{"formula": "Fe segregated at the Σ9 (114)[1-10] symmetric tilt grain boundary in bcc Mo", "case": "most energetically favourable interstice, solute density of one atom per 0.84 nm²", "xc": "r2SCAN meta-GGA", "remark": "this method missed its lab check", "segregation energy from substitutional solution in bulk molybdenum (negative when the solute is bound) [eV]": 0.13}